Simulation summary

We ran DFT-PBEsol on Cs2PdH2 (Pnnm) and found that its hole conductivity effective mass (directional harmonic mean) is 1.567 m_0, its modulus of rigidity (Hill average) is 3.44 GPa, its aggregate Young's modulus Y (VRH) is 9.42 GPa, its Poisson's ratio (Voigt–Reuss–Hill average) is 0.370 and its speed of sound (longitudinal, polycrystalline) is 2.032 km s⁻¹.